Computed values

Formula & System & Method & Remark & Result \\
\hline
the aqueous oxidation of the Ge-H bond of Ge(SiH3)3-H (a cluster model of SiGe) by H2SO5 & 3 further explicit waters, etchant at 1 mol/L, its parts already together, one-step oxidation & r2SCAN-D4/SMD//B3LYP-D4 & this method missed its lab check; the change with temperature is unreliable; B3LYP-D4 and ωB97M-V disagree, so the saddle may be misplaced; ωB97M-V's barriers for Ge and SiGe are far above those from measured etch rates & log10(k_Eyring/s⁻¹) per bond at 80 °C with 1 mol/L pre-associated etchant 2.2; log10(k_Eyring/s⁻¹) per bond at 130 °C with 1 mol/L pre-associated etchant 2.5 \\
Si-Si bond of SiH(OH)-Si on an edge of an H-terminated ten-atom silicon cluster (a (100) surface model), oxidized by H2O2 in the presence of HCl in water & +3 explicit H2O, [preassociated etchant] = 1 M, stepwise oxidation & LC-ωPBE-D3(BJ)/SMD//B3LYP-D4 & this method missed its lab check; in ωB97M-V/SMD it lies below a neighboring minimum, so is no barrier from that side & free energy of TS1 (Si–O formation with H transfer) relative to the isolated reactants at 25 °C 40.4 kJ mol⁻¹ \\